{"formula": "strontium oxyorthosilicate", "sg": "P4/ncc", "case": "wavelength: 405", "xc": "HSE06", "405 nm refractive index calculated with the HSE06 hybrid functional": 1.78, "optical birefringence at a wavelength of 405 nm based on the HSE06 electronic structure": 0.006}